First-principles data

At the GLLB-SC level, α-beryllium sulphate (under biaxial strain of +2.4% in the (001) plane, other dimensions fixed) shows a mean electron effective mass of 0.66 m_e.